formula, symmetry, system, theory, remark, result
WCrSi4, "C2/m, No. 12", -, GGA-PBEsol, -, DOS within ~0.2 eV of E_F 0.127 states/eV per atom
hcp Ir, "P63/mmc, No. 194", "(11-20) facet, 8.3 Å film", revPBE, -, DOS within ~0.2 eV of E_F 1.179 states/eV per atom
MnFePtNi, "R3m, No. 160", "(11-20) facet, 4.0 Å film", GGA-PBEsol, not the ground state, DOS within ~0.2 eV of E_F 1.218 states/eV per atom; spin polarisation near the Fermi level -36.42 %; maximum local spin moment 3.807 Bohr magnetons
TiSi, Cmmm, "(100) surface, 7.3 Å film", LDA, "doubtful: the k-mesh, or the interpolation on it, may be too coarse", DOS within ~0.2 eV of E_F 0.750 states/eV per atom
NiCu2, "Immm, No. 71", "(110) facet, 10.2 Å film", PW91, doubtful, DOS within ~0.2 eV of E_F 0.660 states/eV per atom
NbCoNiSi2, I-4m2, "(100) surface, 3.6 Å film", GGA-PBEsol, -, DOS within ~0.2 eV of E_F 1.150 states/eV per atom
Hf2V2CN3, "C2/m, No. 12", "(010) facet, 6.1 Å film", LDA, -, DOS within ~0.2 eV of E_F 0.577 states/eV per atom
AuSn4, "Ccce, No. 68", "(110) facet, 8.5 Å film", LDA, doubtful, DOS within ~0.2 eV of E_F 0.444 states/eV per atom
beta-NiH, -, -, GGA-PBEsol, doubtful, DOS within ~0.2 eV of E_F 0.392 states/eV per atom
ω-Ti, -, -, GGA-PBE, -, DOS within ~0.2 eV of E_F 0.977 states/eV per atom; ⟨v_F⟩ 2.205 10⁵ m/s
TiTaNbC3, "P3m1, No. 156", "(11-20) facet, 4.6 Å film", GGA-PBE, -, DOS within ~0.2 eV of E_F 0.578 states/eV per atom
Sc2VN3, P-3m1, "(10-10) surface, 7.9 Å film", LDA, -, DOS within ~0.2 eV of E_F 0.440 states/eV per atom
Ca2CuO2Br2, "I4/mmm, No. 139", "freestanding sheet, 2 layers", r2SCAN+D3(BJ), -, DOS within ~0.2 eV of E_F 0.116 states/eV per atom
TiAu, -, "(110) slab, about 7 Å thick, with Cu for the outermost Au", GGA-PBEsol, -, DOS within ~0.2 eV of E_F 1.125 states/eV per atom; spin polarisation near the Fermi level 11.80 %; maximum local spin moment 0.739 Bohr magnetons
Li2Sn5, "P4/mbm, No. 127", "(100) facet, 5.1 Å film", r²SCAN, -, DOS within ~0.2 eV of E_F 0.408 states/eV per atom
NbMo2, -, "(10-10) film, about 12 Å thick ({211} on the underlying cubic axes), with Ta for the outermost Mo", LDA, -, DOS within ~0.2 eV of E_F 0.909 states/eV per atom